Simulation summary

| Crystal | Symmetry | Method | Remark | Onset of direct absorption at 1 per μm [eV] | Theoretical onset above band gap [eV] | Onset of direct absorption at 10 per μm [eV] | Direct absorption at 589 nm [per μm] | Efficiency of an ideal solar cell 0.5 μm thick by direct absorption [%] |
|---|---|---|---|---|---|---|---|---|
| C14H8N2O4 | Pc | r2SCAN+rVV10 shifted to the HSE06 gap | - | 3.86 | 0.11 | 4.08 | 0.00 | 0.2 |
| Pb3GeBr8 | R-3m | r2SCAN+rVV10 shifted to the HSE06 gap | - | 3.55 | 0.82 | 4.21 | 0.00 | 1.8 |
| Ra(NH3)2(BH4)2 | Pnc2 | r2SCAN+rVV10 shifted to the HSE06 gap | - | 6.94 | 0.05 | 7.83 | 0.00 | 0.0 |
| K3Na2I3Br2 | I4/mmm | r2SCAN shifted to the HSE06 gap + SOC | - | 4.25 | 0.08 | 5.69 | 0.00 | 0.0 |
| Rb2Mg2HF5 | P4/mmm | r2SCAN shifted to the HSE06 gap | - | 7.60 | 0.13 | 7.85 | 0.00 | 0.0 |
| LuMn2O5 | Pbam | r2SCAN+U shifted to the HSE06 gap | - | 3.40 | 0.35 | 3.72 | 0.00 | 2.1 |
| Zn4V2O9 | P21 | r2SCAN shifted to the HSE06 gap | - | 4.27 | 0.27 | 4.59 | 0.00 | 0.0 |
| Cs2Mg3NpF12 | R-3m | r2SCAN shifted to the HSE06 gap | - | 6.41 | 2.23 | 7.94 | 0.00 | 0.0 |
| CuAl2(P2O7)2 | P21/c | r2SCAN shifted to the HSE06 gap | - | 4.27 | 0.04 | 5.32 | 0.00 | 0.0 |
| C3H5N9O3 | P21 | r2SCAN+rVV10 shifted to the HSE06 gap | - | 4.77 | 0.01 | 4.92 | 0.00 | 0.0 |
| Sr2TbPaS6 | P21/c | r2SCAN+rVV10 shifted to the HSE06 gap | 4f levels left out | 3.33 | 0.13 | 3.47 | 0.00 | 2.2 |
| CsAgBrCl | P4/nmm | r2SCAN+rVV10 shifted to the HSE06 gap | - | 4.07 | 0.91 | 4.68 | 0.00 | 0.0 |
| Ca3AlN3 | P21/c | r2SCAN shifted to the HSE06 gap | - | 3.86 | 0.22 | 3.97 | 0.00 | 0.2 |
| MgV2O2F6 | P1 | r2SCAN+U shifted to the HSE06 gap | - | 3.13 | 0.00 | 3.86 | 0.00 | 2.5 |
| KAc2US6 | R3 | r2SCAN+rVV10 shifted to the HSE06 gap | - | 3.42 | 0.61 | 3.60 | 0.00 | 2.6 |
| Al2TiCl8 | P21/c | r2SCAN+U+rVV10 shifted to the HSE06 gap | - | 4.59 | 1.42 | 6.55 | 0.00 | 0.0 |
| diyttrium trisulfate | C2/c | r2SCAN shifted to the HSE06 gap | - | 7.42 | 0.04 | 7.74 | 0.00 | 0.0 |
| NaLi2VF6 | R3 | r2SCAN+U shifted to the HSE06 gap | - | 7.24 | 3.49 | 7.55 | 0.00 | 0.1 |
| Tl2CdI2Cl2 | I4/mmm | r2SCAN+rVV10 shifted to the HSE06 gap | - | 3.60 | 0.66 | 4.32 | 0.00 | 0.9 |
| C5H12MnN2O9 | P-1 | r2SCAN+U+rVV10 shifted to the HSE06 gap | - | 3.77 | 0.08 | 5.20 | 0.00 | 0.3 |
| C12H23NO6 | P1 | r2SCAN+rVV10 shifted to the HSE06 gap | - | 6.26 | 0.05 | 7.09 | 0.00 | 0.0 |
| C5H6FN3O3 | P21/m | r2SCAN+rVV10 shifted to the HSE06 gap | - | 4.56 | 0.14 | 4.58 | 0.00 | 0.0 |
| RbNbCl6 | R-3 | r2SCAN+rVV10 shifted to the HSE06 gap | - | 3.40 | 0.08 | 3.49 | 0.00 | 1.7 |
| cadmium dibromide | R-3m | r2SCAN+rVV10 shifted to the HSE06 gap | - | 4.25 | 0.19 | 4.97 | 0.00 | 0.0 |
| Rb3SiTe3 | C2/m | r2SCAN+rVV10 shifted to the HSE06 gap | - | 2.89 | 0.33 | 3.20 | 0.00 | 5.3 |
| RbAcHgO3 | P21/m | r2SCAN shifted to the HSE06 gap | - | 4.02 | 0.23 | 4.25 | 0.00 | 0.0 |
| C27H20Br2O3 | P1 | r2SCAN+rVV10 shifted to the HSE06 gap | - | 3.78 | 0.12 | 4.29 | 0.00 | 0.3 |
| RaPoO3 | P21/m | r2SCAN+rVV10 shifted to the HSE06 gap | - | 2.95 | 0.07 | 4.14 | 0.00 | 4.7 |
| NaLiAg2I4 | I-4 | r2SCAN+rVV10 shifted to the HSE06 gap | - | 3.66 | 0.02 | 4.62 | 0.00 | 0.6 |
| KMg2Cl5 | Cmcm | r2SCAN shifted to the HSE06 gap | - | 6.45 | 0.39 | 7.29 | 0.00 | 0.0 |
| CrHfTaO6 | P42nm | r2SCAN+U shifted to the HSE06 gap | - | 4.51 | 0.41 | 5.30 | 0.00 | 0.0 |
| GaC3H7S2 | P-1 | r2SCAN+rVV10 shifted to the HSE06 gap | - | 5.07 | 0.49 | 5.91 | 0.00 | 0.0 |